Calculated properties

compound; theory; segregation energy from the bulk [eV]; shift of the electron barrier [eV]; volume added by the dopant [Å³]
As_Si at the a-Ti0.50Si0.50/Si contact (plane 3, site 4, 4 Si neighbours, sample 17); r2SCAN (VASP, relaxed); -0.319; -0.295; 6.27